First-principles data

reaction cyclo[CH(SiH3)CHCHCHCH]* → cyclo[CH(SiH2)CHCHCHCH]* + H* on Si-terminated hexagonal MoSi2(10-11); harmonic transition-state theory on r2SCAN+rVV10//rev-vdW-DF2 (remark: the same calculation in rev-vdW-DF2 missed its lab check on barriers; the saddle is mainly another motion than the bond's breaking); lg(k_fwd/s⁻¹) at 200 °C 5.8; lg(k_fwd/s⁻¹) at 300 °C 6.8; lg(k_fwd/s⁻¹) at 400 °C 7.4; log10 of the reverse rate coefficient in s⁻¹ per surface site at 300 °C, for unit coverages of the reacting species -2.0; log10 of the reactive uptake coefficient per gas-surface collision at T = 300 °C -0.2
Σ3 [1-10] (774)/(558) asymmetrical tilt grain boundary in bcc tantalum; r²SCAN (remark: may depend on the cell's size); nearest-neighbor Ta-Ta distance (shortest) 2.57 Å
wurtzite GaN with Y on 8.33% of the cation sites, (0001) film at -3% biaxial strain, one quasi-random Ga44Y4N48 cell; r2SCAN+rVV10 (remark: not checked against measurements); square of the thickness-mode electromechanical coupling factor k_t 0.9 %
4H-SiC (P63mc), As on Si's site next to O on C's site, 4H polytype, charge +2, spin 1/2, on the hexagonal site of C and the quasi-cubic site of Si, about Cs symmetry, nucleus: As with 3 C at 1.90 Å, part of the defect and with the most spin; DD-PBE0 on HSE06 geometries (remark: the isotropic part lacks core polarization); A_iso(⁷⁵As) 957 MHz; axial component T of the As-75 hyperfine tensor (A∥ = a_iso + 2T) 193 MHz
gallium nitride (GaN), Ga-site B next to a Ga vacancy, charge 0, spin 3/2, about C1 symmetry, nucleus: N with 1 B at 1.60 Å and 2 Ga at 1.99 to 2.00 Å, with the most spin; HSE06; net p-electron spin within the atom's projector augmented-wave sphere 0.542 electrons
the aqueous cleavage of the Si-C bond of Si(NH2)3-CH2SiH3 (a cluster model of SiCN) by HF, 3 further explicit waters, etchant at 1 mol/L, associative path; ωB97M-V/SMD//B3LYP-D4 (remark: this method missed its lab check); E_el(reactant complex) − E_el(separated reactants) -62.9 kJ/mol; ΔE‡_el (separated reactants → TS1, Si-F bond formation) -53.6 kJ/mol; electronic energy of adduct IM1 with respect to the separated reactants -120.1 kJ/mol; electronic energy of the second transition state relative to the separated reactants (Si-O forms and H transfer) -30.6 kJ/mol; relative electronic energy of the second intermediate (adduct, separated reactants set to zero) -125.8 kJ/mol; ΔE‡_elec (separated reactants → TS3, Si–C bond rupture with H transfer) 0.3 kJ/mol
perovskite SrTiO3 with 1 La for Sr and 1 Al for Ti in 4 formula units, lowest arrangement found, (111) film at 0% biaxial strain, space group P1, pseudocubic axes a ≤ b ≤ c; PBEsol on r2SCAN+rVV10 geometries (remark: not checked against measurements; for one orientation of the dopants); a-axis Born effective charge averaged over the Sr atoms 2.59 e; mean Born effective charge Z*_bb of Sr 2.52 e; mean Z*_cc(Sr) 2.65 e; a-axis Born effective charge averaged over the La atoms 4.11 e; mean Born effective charge Z*_bb of La 4.39 e; mean Z*_cc(La) 4.32 e
the gas-phase dissociative electron attachment e⁻ + W(tBu)F5 → WF5 + tBu⁻; ωB97M-V//ωB97X-D3(BJ) (remark: not checked against measurements); thermochemical reaction threshold ΔE(0 K) 1.80 eV